Calculated properties

We ran HSE06 on La on Hf's site next to Nb on Hf's site in monoclinic HfO2 (space group P21/c) (charge +2, spin 1, about C1 symmetry, nucleus: Hf with 7 O at 2.00 to 2.42 Å, 7.44 Å from the atom with the most spin) (remark: the isotropic part lacks core polarization) and found that its hafnium-177 hyperfine interaction tensor eigenvalue closest to zero is -11.5 MHz, its hafnium-177 hyperfine interaction tensor eigenvalue with the middle absolute value is -12.6 MHz and its principal component of A(¹⁷⁷Hf) with the largest absolute value is -13.6 MHz.